{"compound": "In3Ga2As2Sb3(11-20) slab", "space_group": "R3m, #160", "system": "film thickness 6.6 Å", "method": "HISS", "theoretical energy band gap [eV]": 0.89}
{"compound": "RhWO5 (rhodium tungsten oxide)", "space_group": "Pmma, #51", "method": "PBEsol", "theoretical energy band gap [eV]": 0.00}